DFT results

Calculations on SiI3N(C(CH3)(NCH(CH3)2))(CH(CH3)2) adsorbed on Ni/Si-terminated NiSi(010) (axes b < a < c) with rev-vdW-DF2 (remark: the surface itself rearranges; a lower, chelated state may have been missed) yield a nearest-neighbour I_ads–Ni_surf distance of 2.62 Å, a nearest-neighbour I_ads–Si_surf distance of 2.78 Å, a d_max(C-C) within the adsorbate of 1.53 Å, a length of the longest C-N bond within the adsorbed species of 1.51 Å, an intra-adsorbate N–Si bond length of 1.71 Å and a length of the longest Si-I bond within the adsorbed species of 2.64 Å.